Calculated properties

DFT-HSE06 gives the (101̄0) face of CrLiRb₂I₆ [P3̄m1, trigonal] (13.6 Å film) a magnetic moment of 0.30 μB/atom.